Computed values

HSE06 at r²SCAN's lattice gives C on Si's site next to Ti on Si's site in β-Si3N4 (P63/m) (charge +1, C1 symmetry) a mean distance from C to 3 N neighbours (for the defect's C) of 1.375 Å.